Crystal & Space group & System & Method & Remark & Result \\
\hline
coherent Cu/Co(111) film-substrate system with Cu strained to an fcc Co substrate & - & - & r2SCAN+rVV10 in VASP & this method missed its lab check on wetting & −E$_{ads}$ per atom for the first monolayer, relative to free atoms (positive = bound) 4.23 eV; energy per atom to bury the first monolayer beneath the top substrate layer 0.42 eV \\
Ti atom inserted into amorphous W$_{2}$N & - & relaxed from the largest voids, site-averaged & DFT-r2SCAN & a learned potential made the glass & QTAIM charge of Ti at the saddle point of the hop with the smallest migration barrier 1.63 e; atoms-in-molecules (AIM) volume of Ti at the saddle of the easiest diffusion jump 8.7 Å³; atomic magnetic moment of Ti at the saddle of the minimum-barrier hop 0.0 Bohr magnetons; NN distance of Ti (saddle point, lowest-barrier hop) 1.97 Å \\
α-cristobalite SiO2(101) with 4.9 single silanols per nm² & - & C atom (in C12H29HfN3; bonded to H, N and C) of the adsorbed product of the step O-Hf(NEt2)3* + H → O-Hf(NEt2)2(NEtCHMe)* + H2 (earlier: Hf(NEt2)4 binds at O-H and loses NEt2 as HNEt2), coverage 0.61 per nm² & HSE06 ΔSCF on r2SCAN+rVV10 geometries & not checked against measurements; the product may have lower forms; about the mean of a spin-split line & core-level C 1s binding-energy shift (relative to C bonded to 2 H, N and C in gaseous Hf(NEt2)4) -0.70 eV \\
LuNiGa & Pnma, no. 62 & r2SCAN-optimized geometry with lattice parameters b < a < c & HSE06 + Boltzmann transport with a constant mean free path & not checked against measurements & three-axis-averaged transverse orbital Δρ/ρ(0) at Bℓ = 100 T nm (ℓ the mean free path) 2.1 %; three-axis-averaged transverse orbital Δρ/ρ(0) at Bℓ = 1000 T nm (ℓ the mean free path) 44 %; longitudinal orbital MR (three-axis average, field × mean free path = 100 T nm) 1.2 %; longitudinal orbital MR (three-axis average, field × mean free path = 1000 T nm) 22 % \\
crystalline InGaZnO$_{4}$ (R3m) containing 7.7×10²⁰ cm⁻³ of substitutional Hf on 6.25% of the In positions & - & crystal with Ga and Zn in separate layers, periodic array of neutral dopants, at the undoped r2SCAN lattice, site symmetry 3m, no spin-orbit coupling & LAK on r2SCAN geometries & not checked against measurements; another form is close in energy, and other methods may prefer it & number of delocalised electrons contributed per dopant 1 \\
an O vacancy with added 2 H near the interface of amorphous SiO2 on amorphous InGaZnO4 (model 2) & - & 5.7 Å into the amorphous SiO2 from interface 1 & HISS & one site in one model; not checked against measurements & E$_{b}$ relative to 2 free H atoms (positive if bound), at fixed charge q = 0 5.38 eV; E$_{b}$ relative to 2 free H atoms (positive if bound), E$_{F}$ at the CBM of a-InGaZnO$_{4}$ 5.38 eV \\
aqueous cleavage of the Si-O bond of Si(CH2NH2)(OH)2-OSiH3 (a cluster model of a low-k film or a silane's monolayer) by F⁻ & - & associative attack at 1 molar etchant, with 3 more water molecules included explicitly & LC-ωPBE-D3(BJ)/SMD//B3LYP-D4 & this method missed its lab check & Gibbs free energy barrier at 25 °C (largest rise from the reactants or any preceding minimum) 48.8 kJ/mol; log10 k (Eyring, per bond, k in s⁻¹, 25 °C, 1 M etchant) 4.2 \\
the gas-phase reaction SiCl(CH3)3 + B(OH)(OSiH3)2 → Si(CH3)3(OB(OSiH3)2) + HCl & - & second reactant: a molecular model of boron's hydroxyl; surface modeled: silica & PW6B95-D3(BJ)//ωB97X-D3(BJ) & not checked against measurements & activation enthalpy at 298 K relative to the separated reactants on the singlet surface 121.1 kJ/mol \\
gas-phase reaction GeMe3(OPh) → GeMe3 + OPh & - & - & CCSD(T)//PBE0-D3(BJ) & not checked against measurements & ΔH$_{diss}$(298 K) of the bond 336.3 kJ/mol \\
rutile germanium dioxide & P4$_{2}$/mnm, no. 136 & vacancy–H complex (V$_\text{Ge}$–H$_\text{i}$), charge -2, spin 1/2, about Cs symmetry, nucleus: O with 2 Ge at 1.78 Å, 2.79 Å from the atom with the most spin, mean of 2 alike & DFT-HSE06 & - & ¹⁷O A-tensor eigenvalue of smallest magnitude -3.01 MHz; principal component of A(¹⁷O) with the second-largest magnitude -3.11 MHz; ¹⁷O A-tensor eigenvalue of largest magnitude -12.2 MHz; core spin-polarisation contribution to A$_{iso}$(¹⁷O) 2.25 MHz \\
diamond cubic silicon & - & interstitial Nb, charge 0, spin 1/2, about C3v symmetry, nucleus: Si with 4 Si at 2.36 Å, 5.93 Å from the atom with the most spin, mean of 3 alike & DFT-HSE06 & sensitive to the k-mesh & spin density integrated over the atom's Voronoi cell 0.006 electrons; integrated s spin density inside the atomic PAW sphere 0.001 electrons; atomic p spin population ρ$_{p}$ (PAW sphere) 0.002 electrons \\
amorphous In-Ga-Zn-O (In:Ga:Zn = 5:1:6) & - & Zn atom (bonded to 4 O; 3.56 Å from the defect) at interstitial H (charge -1; as a hydroxyl; nearest metals Zn at 2.4 Å, Zn at 2.5 Å, In at 2.7 Å, Zn at 2.9 Å and Zn at 3.3 Å) & LAK on r2SCAN geometries & such values missed their lab check; a learned potential made the glass; it may ionize in a larger cell; metals trap two of the electrons, and in HSE06 such forms are almost never as stable as charge +1 & C_Q(⁶⁷Zn) 23.5 MHz \\
HfF4(100) & - & reaction Hf* + 4 F* + 3 SiCl4(g) → Hf vacancy + HfFCl3(g) + 3 SiFCl3(g) at a top Hf atom (originally bonded to 6 F), 1.52 nm² cell & r2SCAN+rVV10 & this method missed its lab check on which materials etch & overall reaction energy per removed atom 2.58 eV \\
F in place of one Si atom 2.1 Å below the Ru/Si-terminated CsCl-type RuSi(110) surface & - & - & rev-vdW-DF2 & - & h_F above the clean-surface top atomic plane -1.77 Å; F off-centering distance 0.34 Å; F–Ru nearest-neighbour distance 2.10 Å; Bader charge on F -0.66 e; Δr$_{max}$ (host atoms) 0.13 Å \\
gas-phase reaction Al(CH3CH(CH2)CH3)2(Me-amd) → AlH(CH3CH(CH2)CH3)(Me-amd) + CH3C(CH2)CH3 & - & Me-amd: N,N'-dimethylacetamidinate & r2SCAN+rVV10//PBE0-D3(BJ) & not checked against measurements & reaction enthalpy at 298 K 105.3 kJ/mol \\
scission of surface-bound Al(CH$_{3}$)$_{3}$Cl into surface-bound Al(CH$_{3}$)$_{2}$Cl and CH$_{3}$ on the Al/Sc termination of Al$_{3}$Sc(111) & - & - & RPBE//rev-vdW-DF2 & an adsorbate has partly split & activation energy from the adsorbed reactant 0.58 eV \\
interstitial hydrogen close to the interface of amorphous Al$_{2}$O$_{3}$ with the (001) face of In$_{2}$O$_{3}$ in the bixbyite structure & - & depth of 4.9 Å in amorphous Al$_{2}$O$_{3}$ from interface 2, 1 O neighbor(s) in charge state +1, 2 Al neighbor(s) in charge state -1 & TASK & one site in one model; shallow levels aren't counted & charge state q of lowest formation energy for E$_{F}$ from VBM to CBM of bixbyite In$_{2}$O$_{3}$ 1 e \\
gaseous Zn(iPr)⁺ & - & singlet, cation of: isopropylzinc & ωB97X-D3(BJ) & - & distance between the central Zn atom and a coordinating C atom 2.077 Å \\
4H-SiC & P63mc & F on C's site, in its lowest form at each charge & DFT-r2SCAN & not checked against measurements & P$_{min}$ (q = +1, E$_{F}$ at VBM), lowest principal value of the elastic dipole tensor P$_{ij}$ (P > 0 for expansion) -3.4 eV; median eigenvalue of P$_{ij}$ for q = +1 and E$_{F}$ = E$_{v}$ (positive = lattice expansion) 5.8 eV; largest elastic dipole eigenvalue at charge +1, Fermi energy at the valence-band maximum (positive if the lattice expands) 18.1 eV \\
gaseous Mo(MeCp)(NO) & - & name: (methylcyclopentadienyl)(nitrosyl)molybdenum & ωB97M-V//ωB97X-D3(BJ) & not checked against measurements; a ground state's spin is unsure; spin-contaminated & IE_v 6.47 eV; first adiabatic ionization energy 6.26 eV \\
O at an interstitial site in amorphous In-Ga-Zn oxide (In:Ga:Zn = 1:3:6 at. ratio) & - & at a site where it rests at charge 0 as a peroxide ion, with O bonded to Ga at 1.94 Å, Ga at 1.97 Å, Zn at 2.35 Å, and O bonded to Zn at 2.06 Å, Zn at 2.32 Å, Zn at 2.49 Å & DD-PBE0 & a learned potential made the glass; not checked against measurements, and a related check on crystals missed; a single hole may be bound too weakly; one site in one model; a lower form of another sort isn't counted & (0/−) defect level below the bottom of the conduction band 1.44 eV; (−/2−) defect level below the bottom of the conduction band 2.30 eV; (0/−) defect level above the top of the valence band 1.99 eV; (−/2−) defect level above the top of the valence band 1.13 eV \\
NH$_{2}$/NH-terminated amorphous Si$_{3}$N$_{4}$ (4.3 NH$_{2}$/nm², 4.3 NH/nm²) & - & reaction N-H* + SiMe3(NEt2) → N-SiMe3* + HNEt2 (SiMe3(NEt2) = (diethylamino)trimethylsilane), cell footprint 1.16 nm² & optB88-vdW//r2SCAN+rVV10 & not checked against measurements; its edge-sharing tetrahedra may be unusually reactive; one patch of a glass that a learned potential made; the slab has a lower form & E(adsorbed products) − E(separated reactants) -1.16 eV; energy of the separated products relative to the separated reactants -0.40 eV; ΔE$_{rxn}$ (separated reactants → separated products, surface annealed) -0.54 eV; reaction energy for desorption of the gaseous product 0.76 eV \\
amorphous organosilica (SiCOH) with a quarter of its siloxane linkages replaced by Si-CH$_{2}$-Si (represented by Si$_{32}$C$_{16}$O$_{48}$H$_{32}$) & - & reaction Si-C + NH3 → Si-NH2 + H-C of one molecule with one Si-C bond, attack at the Si of one SiO2C2 unit, 1.87 Å bond taken as typical, leaving C attached to 2 H and 2 Si at 109°, 110° and 111° to this bond & PBE0-D3(BJ) on r2SCAN+rVV10 geometries & barely checked against measurements; the glass is a bond-switching model; probably about 0.2 eV too low, to judge by coupled cluster on molecules & energy of the transition state with respect to the separated reactants (free molecule and glass) 2.32 eV; transition-state energy above the molecule's lowest state beside the bond 2.75 eV \\
wurtzite gallium nitride & - & Fe–vacancy complex (Fe$_\text{Ga}$–V$_\text{Ga}$), charge -3, spin 5/2, about C1 symmetry, nucleus: Ga with 4 N at 1.85 to 1.99 Å, 3.14 Å from the atom with the most spin & DFT-HSE06 & - & ⁶⁹Ga quadrupolar coupling constant C$_{Q}$ -26.9 MHz; nuclear quadrupole coupling asymmetry η 0.29; spin density integrated over the atom's Voronoi cell 0.021 electrons; integrated s spin density inside the atomic PAW sphere 0.005 electrons; atomic p spin population ρ$_{p}$ (PAW sphere) 0.010 electrons; d-orbital spin population in the atom's PAW sphere 0.009 electrons \\